We ran MACE-MPA-0 (machine-learned potential) on Sc2Pd3Ag (space group P4mm) (+1% biaxial strain in the (001) plane) and found that its energy difference ΔE with respect to the unstrained lattice is 1.439 meV per atom and its average in-plane stress (σxx + σyy)/2 (tensile > 0) is 1.291 GPa. When Ga3Al2AsNP3 (space group C2221) (+1.5% biaxial strain in the (001) plane, other dimensions held) is calculated with DFT-r2SCAN, the energy difference ΔE with respect to the unstrained lattice is 5.868 meV per atom and the average in-plane stress (σxx + σyy)/2 (tensile > 0) is 3.249 GPa. We ran MACE-MPA-0 (machine-learned potential) on Ba₂In₅Al₃ (space group P4̄m2, No. 115) (biaxial ε∥ = +1.5%, (001) plane) and found that its energy difference ΔE with respect to the unstrained lattice is 1.917 meV per atom and its average in-plane stress (σxx + σyy)/2 (tensile > 0) is 0.701 GPa. When HfPdFeGa (space group I4̄m2, No. 119) ([001], [110] shear strain component = +3.6%) is calculated with PET-OMat-S (machine-learned potential), the energy difference ΔE with respect to the unstrained lattice is 3.979 meV per atom and the shearing stress is 2.322 GPa. When W₂GeSn₃ (space group Cm, No. 8) ([010], [001] shear strain component = +2.25%) is calculated with PET-MAD-S 1.6 (machine-learned potential), the energy difference ΔE with respect to the unstrained lattice is 4.359 meV per atom and the shearing stress is 3.422 GPa. When Ba₃SrNi₄O₈ (space group Imm2, No. 44) (-1% [001] uniaxial strain) is calculated with rigid-ion Morse (force field) (remark: doubtful: it relaxed to a cell whose proportions differ from the given one's by over 8%), the energy difference ΔE with respect to the unstrained lattice is 0.371 meV per atom and the uniaxial stress σ (positive in tension) is -0.706 GPa. When HfPd8 (space group I4/mmm) (+2% uniaxial strain along [001]) is calculated with PET-OMat-S (machine-learned potential), the energy difference ΔE with respect to the unstrained lattice is 1.546 meV per atom and the uniaxial stress σ (positive in tension) is 1.636 GPa. When NiAl2 (space group C2/m) (-1.5% biaxial strain in the (100) plane) is calculated with EAM (force field), the energy difference ΔE with respect to the unstrained lattice is 5.025 meV per atom and the average in-plane stress (σxx + σyy)/2 (tensile > 0) is -4.169 GPa. We ran r2SCAN+rVV10 on SrAg3Al2 (space group P6/mmm) (-3% uniaxial strain along [0001]) (remark: doubtful) and found that its energy difference ΔE with respect to the unstrained lattice is 5.635 meV per atom. When BiTe (space group Fm3̄m, No. 225) (biaxial ε∥ = -0.75%, (001) plane) is calculated with PET-OMat-S (machine-learned potential), the energy difference ΔE with respect to the unstrained lattice is 0.980 meV per atom and the average in-plane stress (σxx + σyy)/2 (tensile > 0) is -0.640 GPa. We ran PET-MAD-S 1.6 (machine-learned potential) on ZrTi3B2 (space group P-1) (-1.5% biaxial strain in the (100) plane) and found that its energy difference ΔE with respect to the unstrained lattice is 5.777 meV per atom and its average in-plane stress (σxx + σyy)/2 (tensile > 0) is -4.322 GPa. When Ta₂Nb₂VN₅ (space group P6̄m2, No. 187) (biaxial ε∥ = -3%, (0001) plane) is calculated with PET-OMAD-S (machine-learned potential), the energy difference ΔE with respect to the unstrained lattice is 41.45 meV per atom and the average in-plane stress (σxx + σyy)/2 (tensile > 0) is -22.96 GPa. We ran MACE-MPA-0 (machine-learned potential) on Ba₂SrTi₃O₉ (space group Amm2, No. 38) (-4.5% (010) biaxial strain, out-of-plane dimension fixed) and found that its energy difference ΔE with respect to the unstrained lattice is 64.66 meV per atom and its average in-plane stress (σxx + σyy)/2 (tensile > 0) is -20.13 GPa. We ran SevenNet-l3i5 (machine-learned potential) on AlB2-type CrB2 (space group P6/mmm) (+1% uniaxial strain along [0001]) and found that its energy difference ΔE with respect to the unstrained lattice is 0.748 meV per atom and its uniaxial stress σ (positive in tension) is 3.149 GPa. When Ta₂O₅ (space group C2/m, No. 12) (ε = +2.4% along [100], all other strain components zero) is calculated with DFT-r2SCAN, the energy difference ΔE with respect to the unstrained lattice is 5.222 meV per atom and the uniaxial stress σ (positive in tension) is 4.262 GPa. When MnFe₂Co₂ (space group Fmm2, No. 42) ([010], [001] shear strain component = +2.25%) is calculated with MEAM (force field), the energy difference ΔE with respect to the unstrained lattice is 0.391 meV per atom and the shearing stress is 0.481 GPa. We ran DFT-PBEsol on Pb₃Sn₃Se₄Te₂ (space group C2/m, No. 12) ([010], [001] shear strain component = +2.25%) and found that its energy difference ΔE with respect to the unstrained lattice is 0.761 meV per atom and its shearing stress is 0.371 GPa. When YIrAgAl₅ (space group C2/m, No. 12) (-1% [010] uniaxial strain) is calculated with SevenNet-0 (machine-learned potential), the energy difference ΔE with respect to the unstrained lattice is 0.320 meV per atom and the uniaxial stress σ (positive in tension) is -0.532 GPa. When PbSnO₃ (space group I4/mcm, No. 140) (biaxial ε∥ = +0.75%, (001) plane) is calculated with DFT-r2SCAN, the energy difference ΔE with respect to the unstrained lattice is 1.082 meV per atom and the average in-plane stress (σxx + σyy)/2 (tensile > 0) is 2.006 GPa. We ran rVV10 on FeNb₂S₆ (space group Cm, No. 8) (-0.8% [010] uniaxial strain) and found that its energy difference ΔE with respect to the unstrained lattice is 0.508 meV per atom and its uniaxial stress σ (positive in tension) is -1.090 GPa. When 27H-SiC (+1% (0001) biaxial strain, out-of-plane dimension fixed) is calculated with DFT-r2SCAN (remark: doubtful: two programs disagree under PBEsol), the energy difference ΔE with respect to the unstrained lattice is 3.986 meV per atom. When HfZrSe10 (space group Amm2) (-3.6% biaxial strain in the (001) plane, other dimensions held) is calculated with rVV10, the energy difference ΔE with respect to the unstrained lattice is 27.91 meV per atom and the average in-plane stress (σxx + σyy)/2 (tensile > 0) is -4.981 GPa. When alpha-SrSiO₃ (space group C2/c, No. 15) (biaxial ε∥ = -1%, (010) plane) is calculated with MACE-MPA-0 (machine-learned potential), the energy difference ΔE with respect to the unstrained lattice is 1.377 meV per atom and the average in-plane stress (σxx + σyy)/2 (tensile > 0) is -1.438 GPa. We ran PET-OMat-S (machine-learned potential) on Fe₃Pd₃Mn₂ (space group Pmmm, No. 47) (biaxial ε∥ = +0.8%, (001) plane) (remark: not the ground state) and found that its energy difference ΔE with respect to the unstrained lattice is 1.196 meV per atom and its average in-plane stress (σxx + σyy)/2 (tensile > 0) is 1.662 GPa. We ran rev-vdW-DF2 on Sb₂Ga₂SSe₅ (space group Cm, No. 8) (+0.75% [001] uniaxial strain) and found that its energy difference ΔE with respect to the unstrained lattice is 0.217 meV per atom and its uniaxial stress σ (positive in tension) is 0.433 GPa. We ran PET-OMAD-S (machine-learned potential) on BAlN₂ (space group Pca2₁, No. 29) (biaxial ε∥ = +3%, (001) plane) and found that its energy difference ΔE with respect to the unstrained lattice is 22.96 meV per atom and its average in-plane stress (σxx + σyy)/2 (tensile > 0) is 15.04 GPa. When In₄AlPAs₄ (space group Cm, No. 8) (biaxial ε∥ = -1%, (001) plane) is calculated with SevenNet-l3i5+D3(BJ) (machine-learned potential), the energy difference ΔE with respect to the unstrained lattice is 1.511 meV per atom and the average in-plane stress (σxx + σyy)/2 (tensile > 0) is -0.912 GPa. We ran PET-OMat-S (machine-learned potential) on CaPdP (space group P6₃/mmc, No. 194) (biaxial ε∥ = +1%, (101̄0) plane) and found that its energy difference ΔE with respect to the unstrained lattice is 1.064 meV per atom and its average in-plane stress (σxx + σyy)/2 (tensile > 0) is 0.817 GPa. When Pd5Zn3 (space group Cmmm) (-1.5% biaxial strain in the (010) plane) is calculated with PET-MAD-S 1.6 (machine-learned potential), the energy difference ΔE with respect to the unstrained lattice is 4.285 meV per atom and the average in-plane stress (σxx + σyy)/2 (tensile > 0) is -3.305 GPa. When La₂AlLuO₆ (space group Pm, No. 6) (-1% [001] uniaxial strain) is calculated with PET-OMat-S (machine-learned potential), the energy difference ΔE with respect to the unstrained lattice is 0.581 meV per atom and the uniaxial stress σ (positive in tension) is -0.024 GPa. We ran DFT-r2SCAN on CaCuZn2Se4 (space group I-42m) (+2.4% uniaxial strain along [110]) and found that its energy difference ΔE with respect to the unstrained lattice is 1.081 meV per atom and its uniaxial stress σ (positive in tension) is 0.554 GPa. We ran DFT-PBEsol on Hf3FeRh2 (space group P4/mmm) (+2.4% biaxial strain in the (001) plane, other dimensions held) (remark: doubtful) and found that its energy difference ΔE with respect to the unstrained lattice is 19.28 meV per atom.